Calculated properties

Q: What does r²SCAN give for Ni on Si's site at the Lomer edge dislocation in Si (Fd-3m, no. 227) (Burgers vector 1/2⟨110⟩, line along ⟨110⟩, glide plane (001), core structure: 5/7 ring, one defect per 15.4 Å of line) (remark: not checked against measurements; the crystal between the cell's cores is strongly sheared)?
A: The charge transition level ε(0/-1) at the dislocation core, relative to the bulk VBM is 0.45 eV, the (+1/0) transition level above the bulk valence band maximum for the defect in bulk material is 0.09 eV and the (0/-1) transition level above the bulk valence band maximum for the defect in bulk material is 0.42 eV.

Task: estimate the r²SCAN result for Mn on Ga's site at the As core of the 30° Shockley partial in GaAs (F-43m) (Burgers vector 1/6⟨112⟩, line along ⟨110⟩, glide plane (111), core structure: glide set, with its core atoms paired along the line, one defect per 16.0 Å of line) (remark: not checked against measurements; includes the potential of a charged line, which depends on the cell).
Answer: charge transition level ε(0/-1) at the dislocation core, relative to the bulk VBM 0.24 eV

Task: estimate the HSE06 on r2SCAN geometries result for Ni on Si's site at the Si core of the basal 90° Shockley partial in SiC (P63mc) (4H polytype, Burgers vector 1/3⟨1-100⟩, line along ⟨11-20⟩, glide plane (0001), core structure: glide set, with the double-period reconstruction, one defect per 12.3 Å of line) (remark: not checked against measurements).
Answer: (-1/-2) transition level above the bulk valence band maximum for the defect in bulk material 2.28 eV

Q: What does r²SCAN give for interstitial Li at the threading screw (c-type) dislocation in Ga1 N1 (P6_3mc, no. 186) (b = [0001], u = [0001], lowest-energy core of those found, linear defect density 1/(10.4 Å)) (remark: not checked against measurements)?
A: The charge transition level ε(+1/-1) at the dislocation core, relative to the bulk VBM is 1.67 eV.